HfSiO₄ (hafnium orthosilicate) [I4₁/amd], pair made of Si on the Hf site and a F atom occupying an O lattice site, charge 0, spin 1/2, about C1 symmetry, nucleus: Si with 3 O at 1.70 to 1.75 Å, part of the defect and with the most spin by PBEsol on HSE06 geometries (remark: the isotropic part lacks core polarization) => isotropic ²⁹Si hyperfine coupling a -2252 MHz, axial ²⁹Si hyperfine coupling b (A∥ = a + 2b) -48.7 MHz
Si2N2O [Cmc21], Ni on Si's site, charge -2, spin 1, about C1 symmetry, nucleus: Si with 1 O at 1.57 Å and 3 N at 1.74 to 1.75 Å, 3.06 Å from the atom with the most spin by HSE06 (remark: the isotropic part lacks core polarization) => isotropic ²⁹Si hyperfine coupling a -8.22 MHz, axial ²⁹Si hyperfine coupling b (A∥ = a + 2b) -0.84 MHz
alpha-quartz silicon dioxide, pair made of a Hf atom occupying a Si lattice site and a Ge atom occupying a Si lattice site, charge -1, spin 1/2, about C1 symmetry, nucleus: Si with 4 O at 1.59 to 1.64 Å, 3.08 Å from the atom with the most spin by PBEsol on HSE06 geometries (remark: a lower, rearranged state exists; the isotropic part lacks core polarization) => isotropic ²⁹Si hyperfine coupling a -22.5 MHz, axial ²⁹Si hyperfine coupling b (A∥ = a + 2b) -2.27 MHz
diamond cubic silicon, pair made of a substitutional Te impurity and a substitutional S impurity, charge +1, spin 1/2, about Cs symmetry, nucleus: Si with 1 S at 2.29 Å and 3 Si at 2.33 to 2.36 Å, 3.97 Å from the atom with the most spin by DD-PBE0 on HSE06 geometries (remark: probably depends on the cell's size; sensitive to the k-mesh; the isotropic part lacks core polarization) => isotropic ²⁹Si hyperfine coupling a -16.6 MHz, axial ²⁹Si hyperfine coupling b (A∥ = a + 2b) -7.14 MHz
3C-silicon carbide [F-43m], Ga atom occupying a Si lattice site, 3C polytype, charge 0, spin 1/2, about C3v symmetry, nucleus: Si with 4 C at 1.86 to 1.90 Å, 1.86 Å from the atom with the most spin, mean of 3 alike by PBEsol on HSE06 geometries (remark: the isotropic part lacks core polarization) => isotropic ²⁹Si hyperfine coupling a 9.47 MHz, axial ²⁹Si hyperfine coupling b (A∥ = a + 2b) -0.63 MHz
zinc-blende SiGe, vanadium interstitial, an ordered alloy, charge +2, spin 3/2, about Td symmetry, nucleus: Si with 4 Ge at 2.39 to 2.47 Å and 1 V at 2.51 Å, 2.51 Å from the atom with the most spin, mean of 4 alike by r2SCAN on HSE06 geometries (remark: the isotropic part lacks core polarization) => isotropic ²⁹Si hyperfine coupling a 17.1 MHz, axial ²⁹Si hyperfine coupling b (A∥ = a + 2b) -0.07 MHz
ZB gallium(III) arsenide, pair made of a Ga vacancy and a Si atom occupying an As lattice site, charge -1, spin 1/2, about Cs symmetry, nucleus: Si with 3 Ga at 2.40 Å, part of the defect, 4.15 Å from the atom with the most spin by r2SCAN on HSE06 geometries (remark: this charge is never the stable one; the isotropic part lacks core polarization) => isotropic ²⁹Si hyperfine coupling a -2.28 MHz, axial ²⁹Si hyperfine coupling b (A∥ = a + 2b) 0.92 MHz
zircon (ZrSiO₄), pair made of an O vacancy and a N atom occupying an O lattice site, charge 0, spin 1/2, about Cs symmetry, nucleus: Si with 2 O at 1.63 Å and 1 N at 1.64 Å, with the most spin by r2SCAN on HSE06 geometries (remark: this charge is never the stable one; the isotropic part lacks core polarization) => isotropic ²⁹Si hyperfine coupling a -294 MHz, axial ²⁹Si hyperfine coupling b (A∥ = a + 2b) -35.4 MHz
tetragonal germania, pair made of a Si atom occupying a Ge lattice site and an As atom occupying a Ge lattice site, charge 0, spin 1/2, about C2v symmetry, nucleus: Si with 6 O at 1.78 to 1.86 Å, part of the defect, 2.86 Å from the atom with the most spin by HSE06 (remark: this charge is never the stable one; the isotropic part lacks core polarization) => isotropic ²⁹Si hyperfine coupling a -17.8 MHz, axial ²⁹Si hyperfine coupling b (A∥ = a + 2b) 0.26 MHz
hexagonal La2O3 [P-3m1], N on O's site next to Si on La's site, charge -1, spin 1/2, on the O site with 4 La at a mean 2.39 Å, about C1 symmetry, nucleus: Si with 3 O at 1.67 to 1.71 Å, 1 N at 1.70 Å and 1 La at 3.16 Å, part of the defect, 3.92 Å from the atom with the most spin by PBEsol on HSE06 geometries (remark: this charge is never the stable one; the cell is far too small for this state; the isotropic part lacks core polarization) => isotropic ²⁹Si hyperfine coupling a -15.0 MHz, axial ²⁹Si hyperfine coupling b (A∥ = a + 2b) -0.31 MHz
β-Si3N4 [P63/m], C on Si's site next to Ti on Si's site, charge -3, spin 1/2, about C1 symmetry, nucleus: Si with 4 N at 1.67 to 1.76 Å, 3.32 Å from the atom with the most spin by DD-PBE0 on HSE06 geometries (remark: the isotropic part lacks core polarization) => isotropic ²⁹Si hyperfine coupling a -22.5 MHz, axial ²⁹Si hyperfine coupling b (A∥ = a + 2b) -1.42 MHz
α-aluminum oxide [R-3c], pair made of a Si atom occupying an Al lattice site and a N atom occupying an O lattice site, charge -1, spin 1/2, about C1 symmetry, nucleus: Si with 1 N at 1.68 Å and 2 O at 1.76 to 1.77 Å, part of the defect and with the most spin by HSE06 (remark: this charge is never the stable one; the isotropic part lacks core polarization) => isotropic ²⁹Si hyperfine coupling a -2071 MHz, axial ²⁹Si hyperfine coupling b (A∥ = a + 2b) -58.2 MHz
monoclinic zirconium dioxide, pair made of a Si atom occupying a Zr lattice site and a C atom occupying an O lattice site, charge +1, spin 1/2, on the O site with 4 Zr at a mean 2.21 Å, about C1 symmetry, nucleus: Si with 3 O at 1.64 to 1.67 Å and 1 C at 1.86 Å, part of the defect, 1.86 Å from the atom with the most spin by DD-PBE0 on HSE06 geometries (remark: this charge is never the stable one; the isotropic part lacks core polarization) => isotropic ²⁹Si hyperfine coupling a 37.8 MHz, axial ²⁹Si hyperfine coupling b (A∥ = a + 2b) -3.39 MHz
wurtzite aluminum nitride [P6₃mc], pair made of a Si atom occupying an Al lattice site and a Hf atom occupying an Al lattice site, charge +1, spin 1/2, about C1 symmetry, nucleus: Si with 4 N at 1.73 to 1.78 Å, part of the defect, 3.25 Å from the atom with the most spin by HSE06 (remark: sensitive to the k-mesh; the isotropic part lacks core polarization) => isotropic ²⁹Si hyperfine coupling a -76.1 MHz, axial ²⁹Si hyperfine coupling b (A∥ = a + 2b) -2.90 MHz
polar orthorhombic hafnia [Pca2₁], pair made of a Ti atom occupying a Hf lattice site and a Si atom occupying a Hf lattice site, charge -3, spin 3/2, about C1 symmetry, nucleus: Si with 3 O at 1.67 to 1.70 Å, part of the defect, 3.24 Å from the atom with the most spin by HSE06 (remark: a state with opposed spins is lower; the ground state is unsure; the electron may be partly the host's own; the isotropic part lacks core polarization) => isotropic ²⁹Si hyperfine coupling a -540 MHz, axial ²⁹Si hyperfine coupling b (A∥ = a + 2b) -20.1 MHz
HfZrO4 [Pc], Al on Zr's site next to Si on Hf's site, polar orthorhombic phase, Hf and Zr in alternate (001) planes, charge 0, spin 1/2, about C1 symmetry, nucleus: Si with 6 O at 1.74 to 1.86 Å, part of the defect, 1.79 Å from the atom with the most spin by r2SCAN on HSE06 geometries (remark: a lower, rearranged state exists; the isotropic part lacks core polarization) => isotropic ²⁹Si hyperfine coupling a 29.3 MHz, axial ²⁹Si hyperfine coupling b (A∥ = a + 2b) -0.41 MHz